r2SCAN ΔSCF on r2SCAN+rVV10 geometries run on surface-hydroxylated m-HfO2(-111) (2.3 OH_t and 2.3 OH_br per nm²), surface Hf atom (bonded to 7 O; 1.8 Å below the adsorbate-free surface's top heavy atom) beside reacted EtCOOH (split into C3H5O2 (on Hf) and H (on O)), adsorption density 0.76 nm⁻² (remark: its lab check passed, but had no case like this; its calibration, in a metal, may not carry over; other products may be lower; less sure for a transition metal in a compound) finished: Hf 4f7/2 core-electron binding energy (CEBE) from the adsorbate-free substrate's vacuum level on a scale anchored to one measured line = 21.49 eV